Calculated properties

| Compound | Space group | Case | Method | Remark | Result |
|---|---|---|---|---|---|
| 4H-SiC | - | magnesium at the silicon position (Mg_Si), 4H polytype, charge +1, spin 3/2, on the quasi-cubic site of Si, about C3v symmetry, nucleus: C with 3 Si at 1.86 Å and 1 Mg at 2.16 Å, with the most spin, mean of 4 alike | DD-PBE0 on HSE06 geometries | - | isotropic ¹³C hyperfine coupling a 10.8 MHz; axial ¹³C hyperfine coupling b (A∥ = a + 2b) 13.4 MHz; net spin on the atom (in its Voronoi cell) 0.435 electrons |
| sapphire (Al2O3) | - | chlorine–vacancy defect pair (Cl_O–V_O), charge 0, spin 1/2, about C1 symmetry, nucleus: Al with 2 O at 1.85 to 1.93 Å and 1 Cl at 2.27 Å, with the most spin | r²SCAN on HSE06 geometries | the isotropic part lacks core polarization | isotropic ²⁷Al hyperfine coupling a 53.0 MHz; axial ²⁷Al hyperfine coupling b (A∥ = a + 2b) 42.9 MHz |
| Sc3NiSi3 | C2/m | r2SCAN-optimized geometry with lattice parameters b < a < c | HSE06 + Boltzmann transport with a constant relaxation time | the same calculation in r2SCAN missed its lab check on Hall coefficients for a constant mean free path | ordinary weak-field Hall coefficient at 295 K (negative if electron-like) (averaged over directions) 4.17 ×10⁻¹⁰ m³/C |
| short-circuited LaNiO3/BaTiO3/LaNiO3 (001) capacitor with a tetragonal P4mm film and NiO2-terminated electrodes | - | 17 cation layers, BaO-terminated, cubic perovskite LaNiO3 strained to match the film, abrupt interfaces, single domain | r²SCAN+rVV10 | this method missed its lab check; sensitive to spin; a band edge is near the Fermi level in r2SCAN+rVV10, so carriers may spill into the film; includes any change in the interface's bonding | change in the electron barrier on polarization switching (pointing away from the electrode minus toward it) 0.76 eV; change in the electron barrier on polarization switching (pointing away from the electrode minus toward it, scaled to a thick film) 1.20 eV; effective screening length 0.154 Å |
| hydroxylated m-ZrO2(-111) slab carrying 4.5 bridging OH per nm² | - | reaction RuCp2 → Ru(C5H5)* + C5H5* (RuCp2 = bis(cyclopentadienyl)ruthenium), 1.33 nm² periodic slab, gas held at 10 Pa | transition-state theory on ωB97M-V//r²SCAN+rVV10 | r2SCAN+rVV10 missed its lab check on sticking probabilities; the saddle may be that of another motion; with estimated vibrations | log10 of the rate constant of the reaction from the adsorbed state in s⁻¹ (250 °C) -9.5 |
| reaction RuCp(CO)* → Ru(Cp)* + CO* on Ru(10-15) | - | - | RPBE//rev-vdW-DF2 | this method puts whole depositions too far uphill | reaction energy (each species adsorbed separately) 0.06 eV |
| otherwise H-covered Si(001) with a (2×1) reconstruction | - | reaction CH3* + H* → CH4(g) (recombinative desorption) at the two atoms of one dimer (Ge-CH3 and Ge-H), in-plane supercell area 2.36 nm² | RPBE//r²SCAN+rVV10 | r2SCAN+rVV10 missed its lab check on barriers | activation barrier 2.30 eV; reverse barrier (from the adsorbed products) 1.67 eV |
| β-Si3N4(0001) covered with NH2 (6.0 nm⁻²) and NH (6.0 nm⁻²) | - | band of the rock of CH3 bonded to Si (mixed with the antisymmetric Si-C stretch of CH3 bonded to Si; the 4th highest in wavenumber of 4 such; one mode per cell) at the reacting site after the step N-H* + SiMe3(NMe2) → N-SiMe2(NMe2)* + CH4, 1.5 nm² per periodic cell | GGA-PBEsol | not checked against measurements; the product may have lower forms | infrared intensity (per cell, field normal to the surface) 0.0 km/mol |